DFT results

ordered MoPtS0.5Se2Te1.5 [Pm] / MACE-MPA-0 (machine-learned potential) (remark: doubtful: it includes the strain energy of another functional's geometry) / formation energy referenced to the Pm phases of Mo4SSe4Te3 and Pt4SSe4Te3: 48.92 meV atom⁻¹